Crystal & Space group & System & Method & Remark & Result \\
\hline
hexagonal MoNi5 & P-62m, hexagonal & W dopant on a Mo site (W_Mo), sublattice concentration 1/6 & MACE-MPA-0 (machine-learned potential) & - & ΔE_sub -0.2 eV \\
UCuPO & P4/nmm & Mn substituting for Cu, 1 in 8 & DFT (PBEsol) & - & a 3.704 angstrom; lattice constant c 8.099 angstrom; average bond length at the dopant site (8 nearest neighbors) 2.453 angstrom; change in average atomic volume -0.296 % \\
simple cubic polonium(311) slab & - & 6.0-Å-thick slab & DFT (PBEsol) & - & surface formation energy 0.3 J m⁻² \\
In2GaAlN4 & P-42m & Pb substituting for Ga, 1 in 4 & r2SCAN+SOC & - & calculated largest eigenvalue gap in the neighborhood of the Fermi level 0.967 eV; calculated energy of the lowest unoccupied state relative to the highest occupied state 0.000 eV \\
rhombohedral Ti2Zr2MoC5 & R3m, rhombohedral & neutral vacancy on the C sublattice (V_C) (site 5 of 5), 40-atom host supercell & HSE06 hybrid DFT & doubtful: the average over energy may be far from the value at the Fermi level itself, and can even change the other way & density of states within about 0.4 eV of the Fermi energy 0.191 states/eV per atom \\
rhombohedral Pt3Cu4 & R3m, rhombohedral & - & r2SCAN meta-GGA & - & density of states within about 0.2 eV of the Fermi energy 0.460 states/eV per atom \\
rhombohedral In4Al2P3As3 & R3, rhombohedral & - & PBE0 & - & calculated energy gap 2.0 eV \\
hexagonal Zn3S2Te(10-10) slab & P63mc, hexagonal & 10.3-Å-thick slab & vdW-DF-cx & - & ionization potential (IP) 4.3 eV \\